Computed values

r²SCAN+rVV10 gives the thallium bismuth sulfide TlBiS2 [R-3m] an Eb (hydrogenic acceptor) of 0.5 meV, an effective Bohr radius of a hydrogenic acceptor of 182.1 Å, an Eb (hydrogenic donor) of 0.4 meV, an orbit radius of a donor electron in the hydrogenic model of 217.1 Å and a static dielectric constant for point-charge screening of 85.1. DFT-HSE06 gives Sc2TeO6 [P321] a V/N of 11.8 Å³ per atom. DFT-r2SCAN predicts that the barium aluminum germanide Ba2AlGe2 [C2/m] has a calculated bandgap energy of 0.00 eV. DFT-r2SCAN gives the copper niobium telluride Cu3NbTe4 [I-42m] a mass density of 6.11 g cm⁻³, an E_compound − E_competing phases of 214 meV atom⁻¹ and a cohesive energy of 3.54 eV/atom. DFT-r2SCAN gives In28Ga3BO48 [P-1] a mass density of 6.83 g cm⁻³, an E_compound − E_competing phases of 71 meV atom⁻¹ and a cohesive energy of 4.56 eV/atom. DFT-r2SCAN gives the yttrium magnesium rhodium silicide YMg32Rh31Si32 [Cm] a mass density of 5.52 g cm⁻³, an E_compound − E_competing phases of 32 meV atom⁻¹, a cohesive energy of 4.64 eV/atom and a total density of states (TDOS) at EF of 0.36 per eV per atom. QSGW with the vertex gives cubic antiperovskite Ca3SnO an Eg (QSGW with vertex corrections) of 0.67 eV and a vertex-corrected QSGW direct band gap of 0.67 eV. DFT-r2SCAN predicts that the scandium platinum silicide Sc2Pt3Si5 [Cmc2_1] has a net magnetic moment μ of 0.00 μ_B/atom. HSEsol gives the beryllium cadmium tin antimonide Be7CdSn8Sb16 [I-4] a mass density of 5.71 g cm⁻³ and an E_compound − E_competing phases of 11 meV atom⁻¹. DFT-r2SCAN predicts that MoCr47C48 [P-62m] has a net magnetic moment μ of 0.00 μ_B/atom. DFT-r2SCAN predicts that the (001) surface of bismuth palladium oxide BiPd2O4 [P-1] has a workfunction of 4.42 eV. DFT-r2SCAN gives YBi15Zr16O56 [R-3m] a mass density of 7.41 g cm⁻³, an E_compound − E_competing phases of 65 meV atom⁻¹ and a cohesive energy of 5.91 eV/atom. DFT-r2SCAN gives the (010) surface of forsterite (Mg2SiO4) [Pnma] an E_vac − E_VBM (semilocal DFT) of 7.04 eV and an EA (semi-local DFT) of 1.38 eV. DFT-r2SCAN gives BaSrInSbO6 [F-43m] an energy separation to the next conduction band at the CBM of 3.78 eV, a minimum splitting between the top two valence bands near the VBM of 0.00 eV, a smallest principal effective mass of holes of 2.02 m0, a maximum eigenvalue of the hole effective-mass tensor of 2.02 m0, an energy separation between the VBM and the opposite-spin valence band edge of 0.00 eV and an energy separation between the highest and second-highest valence bands at the VBM k-point of 0.00 eV. G0W0 with spin-orbit coupling gives Ag2SiO3 [P2_12_12_1] a calculated bandgap energy of 2.34 eV. DFT-r2SCAN predicts that the Gd-Ni-Sn compound Gd3Ni6Sn2 [Im-3m] has a V/N of 17.4 Å³ per atom.